Simulation summary

We ran optB88-vdW on Ta₃Mn₃Ir₃Al₂Tl (No. 44) and found that its calculated energy gap is 0.15 eV.

We ran optB86b-vdW+U on BaSr₂FeO₅ (No. 71) and found that its calculated energy gap is 0.00 eV.

We ran HSE06 on CaMg2Cd3 (P4/mmm) and found that its calculated energy gap is 0.00 eV.

When SrCaMgTeO₆ (No. 8) is calculated with r2SCAN+D3(BJ)-ATM, the calculated energy gap is 3.72 eV.